Simulation summary

At the r2SCAN level, GdTcRhSi₂ (I-4m2, #119) shows a formation energy of -0.94 eV/atom. At the r2SCAN level, orthorhombic Ni$_{6}$CoCr (Amm2, #38) shows a formation energy of 0.04 eV/atom. At the r2SCAN+rVV10 level, rhombohedral CeLa$_{3}$K$_{4}$Te$_{8}$ (R$\bar{3}$m, #166) shows a formation energy of -1.73 eV/atom. At the r2SCAN+rVV10 level, triclinic BaH$_{2}$S$_{8}$ (P$\bar{1}$, #2) shows a formation energy of -0.45 eV/atom. At the r2SCAN level, orthorhombic GaGeF$_{5}$ (Immm, #71) shows a formation energy of -2.48 eV/atom. At the r2SCAN level, tetragonal Al$_{5}$GaFe$_{10}$ (I422, #97) shows a formation energy of -0.09 eV/atom. At the r2SCAN level, CaCo2SbN (Cmcm) shows a formation energy of -0.43 eV/atom. According to r2SCAN, monoclinic Al$_{7}$Ga$_{4}$Pu$_{3}$ (C2/m, #12) has a formation energy of -0.42 eV/atom. According to r2SCAN+rVV10, tetragonal La$_{4}$SiBi$_{2}$ (I$\bar{4}$2d, #122) has a formation energy of -1.01 eV/atom. At the r2SCAN+rVV10 level, orthorhombic AlMgYSe$_{4}$ (Imma, #74) shows a formation energy of -1.51 eV/atom. At the r2SCAN level, orthorhombic Zn$_{3}$Ba$_{4}$Ge (Pmm2, #25) shows a formation energy of -0.30 eV/atom. At the r2SCAN level, triclinic Zn$_{2}$Ba$_{2}$B$_{6}$O$_{13}$ (P$\bar{1}$, #2) shows a formation energy of -2.63 eV/atom. According to r2SCAN+U, trigonal IrFeCu$_{2}$O$_{4}$ (P$\bar{3}$m1, #164) has a formation energy of -0.94 eV/atom. At the r2SCAN+rVV10 level, monoclinic C$_{2}$H$_{4}$K$_{2}$N$_{8}$O$_{2}$ (P2$_{1}$/c, #14) shows a formation energy of -0.47 eV/atom. According to r2SCAN, Ti3FeIr2GaAl2 (Amm2) has a formation energy of -0.72 eV/atom. At the r2SCAN+rVV10 level, monoclinic C$_{7}$H$_{8}$N$_{2}$OS (P2$_{1}$/c, #14) shows a formation energy of -0.12 eV/atom. According to r2SCAN, monoclinic FeTl$_{3}$Na$_{3}$O$_{8}$ (C2/m, #12) has a formation energy of -1.22 eV/atom. According to r2SCAN, tetragonal Pd$_{3}$Ir (I4/mmm, #139) has a formation energy of 0.15 eV/atom. At the r2SCAN level, Sc12Co5Bi (Immm) shows a formation energy of -0.28 eV/atom. According to r2SCAN, orthorhombic CuMnSb$_{2}$ (Amm2, #38) has a formation energy of 0.03 eV/atom. According to r2SCAN+rVV10, triclinic C$_{17}$H$_{14}$Cl$_{2}$O$_{3}$ (P$\bar{1}$, #2) has a formation energy of -0.16 eV/atom. At the r2SCAN level, cubic Rh$_{4}$Yb$_{3}$Ge$_{13}$ (Pm$\bar{3}$n, #223) shows a formation energy of -0.48 eV/atom. At the r2SCAN+rVV10 level, tetragonal Sr$_{2}$Ge$_{2}$Bi (P4/mbm, #127) shows a formation energy of -0.70 eV/atom. According to r2SCAN, orthorhombic NiCuTe$_{3}$ (Cmc2$_{1}$, #36) has a formation energy of -0.10 eV/atom.